Within ωB97M-V/SMD//B3LYP-D4, Si nitride Si-N scission by H$_{3}$PO$_{4}$ (Si(OH)$_{3}$-N(SiH$_{3}$)$_{2}$ cluster, aqueous phase) (3 extra explicit H2O, [etchant] = 1 M, associative pathway) (remark: this method missed its lab check; the change with temperature is unreliable; ωB97M-V's Si-N barriers are far below those from measured etch rates) is found to have a Gibbs energy of activation at 80 °C taken as the largest increase from the reactants or any preceding minimum of 85.2 kJ/mol, a per-bond log10 TST rate (rate in s⁻¹) for 1 M etchant at T = 80 °C of 0.3, a Gibbs energy of activation at 160 °C taken as the largest increase from the reactants or any preceding minimum of 104.3 kJ/mol and a per-bond log10 TST rate (rate in s⁻¹) for 1 M etchant at T = 160 °C of 0.4. Within ωB97M-V/SMD//B3LYP-D4, the aqueous cleavage of the Si-C bond of SiF-CH2 at a corner of the cage Si4(CH2)6, whose other corners bear H (a cluster model of SiC) by HF (3 further explicit waters, etchant at 1 mol/L, associative path) (remark: this method missed its lab check; the change with temperature is unreliable) is found to have a Gibbs energy of activation at 80 °C taken as the largest increase from the reactants or any preceding minimum of 184.8 kJ/mol and a per-bond log10 TST rate (rate in s⁻¹) for 1 M etchant at T = 80 °C of -14.5. Within ωB97M-V/SMD//B3LYP-D4, the aqueous cleavage of the Si-N bond of Si(NHSiH3)(NH2)2-NH2 (a cluster model of silicon nitride) by acid hydrolysis with H3O⁺ (3 further explicit waters, etchant at 1 mol/L, associative path) (remark: this method missed its lab check; the change with temperature is unreliable; ωB97M-V's Si-N barriers are far below those from measured etch rates) is found to have a Gibbs energy of activation at 80 °C taken as the largest increase from the reactants or any preceding minimum of 24.9 kJ/mol, a per-bond log10 TST rate (rate in s⁻¹) for 1 M etchant at T = 80 °C of 9.2, a Gibbs energy of activation at 160 °C taken as the largest increase from the reactants or any preceding minimum of 34.4 kJ/mol and a per-bond log10 TST rate (rate in s⁻¹) for 1 M etchant at T = 160 °C of 8.8. Within ωB97M-V/SMD//B3LYP-D4, Si–N bond cleavage in the silicon nitride cluster model SiF$_{3}$-NHSiH$_{3}$ by HF with H$_{3}$PO$_{4}$ in aqueous solution (explicit solvation by 3 extra waters, 1 molar etchant in preassociated form, associative channel) (remark: this method missed its lab check; the change with temperature is unreliable; rough, as its top isn't a saddle; ωB97M-V's Si-N barriers are far below those from measured etch rates) is found to have an effective activation Gibbs energy at 80 °C (maximum rise above the lowest preceding minimum, reactants and off-path minima included) of 53.1 kJ/mol, a common logarithm of the transition-state theory (TST) rate per bond per second with 1 molar pre-associated etchant at 80 °C of 5.0, an effective activation Gibbs energy at 160 °C (maximum rise above the lowest preceding minimum, reactants and off-path minima included) of 59.4 kJ/mol and a common logarithm of the transition-state theory (TST) rate per bond per second with 1 molar pre-associated etchant at 160 °C of 5.8. Within ωB97M-V/SMD//B3LYP-D4, the aqueous oxidation of the Ge-Ge bond of GeHF2-GeH3 (a cluster model of germanium) by peracetic acid (3 further explicit waters, etchant at 1 mol/L, multistep oxidation) (remark: this method missed its lab check; the change with temperature is unreliable; ωB97M-V's barriers for Ge and SiGe are far above those from measured etch rates) is found to have a Gibbs energy of activation at 80 °C taken as the largest increase from the reactants or any preceding minimum of 126.5 kJ/mol and a per-bond log10 TST rate (rate in s⁻¹) for 1 M etchant at T = 80 °C of -5.8. aqueous Si-N scission with F⁻ as the etching species (Si(OH)$_{3}$-N(CH$_{3}$)$_{2}$ cluster for SiCN) (3 extra explicit H2O, [etchant] = 1 M, associative pathway) was studied in ωB97M-V/SMD//B3LYP-D4 (remark: this method missed its lab check; the change with temperature is unreliable; ωB97M-V's Si-N barriers are far below those from measured etch rates), where its Gibbs energy of activation at 80 °C taken as the largest increase from the reactants or any preceding minimum equals 59.3 kJ/mol and its per-bond log10 TST rate (rate in s⁻¹) for 1 M etchant at T = 80 °C equals 4.1. the aqueous cleavage of the Si-O bond of Si(OH)2-O in the ring Si(OH)2O(SiH2O)4 (a cluster model of SiO2) by OH⁻ (3 extra explicit H2O, [etchant] = 1 M, associative pathway) was studied in ωB97M-V/SMD//B3LYP-D4 (remark: this method missed its lab check; the change with temperature is unreliable), where its Gibbs energy of activation at 80 °C taken as the largest increase from the reactants or any preceding minimum equals 63.4 kJ/mol and its per-bond log10 TST rate (rate in s⁻¹) for 1 M etchant at T = 80 °C equals 3.5. the B-O bond-breaking step in the acid hydrolysis of borosilicate glass by aqueous H$_{3}$O⁺ (cluster model B(OH)F-OSi(OH)$_{3}$) (3 extra explicit H2O, [etchant] = 1 M, associative pathway) was studied in ωB97M-V/SMD//B3LYP-D4 (remark: this method missed its lab check; the change with temperature is unreliable; probably too high, as the hydronium must stay beside the bond), where its Gibbs energy of activation at 80 °C taken as the largest increase from the reactants or any preceding minimum equals 70.9 kJ/mol, its per-bond log10 TST rate (rate in s⁻¹) for 1 M etchant at T = 80 °C equals 2.4, its Gibbs energy of activation at 160 °C taken as the largest increase from the reactants or any preceding minimum equals 88.8 kJ/mol and its per-bond log10 TST rate (rate in s⁻¹) for 1 M etchant at T = 160 °C equals 2.2.